Task: estimate the ωB97X-D3(BJ) result for PtCl2(CO)2 + PH3 → Pt(PH2)Cl(CO)2 + HCl (gas-phase protonolysis).
Answer: first reactant's reacting Pt–Cl bond length 2.28 Å, Mayer bond order of the first reactant's reacting platinum–chlorine bond 0.81, Hirshfeld stockholder charge of the first reactant's platinum atom 0.33 e, d(H–P) of the reacting bond in the second reactant 1.42 Å and Mayer bond index for the H-P bond that reacts in the second reactant 0.98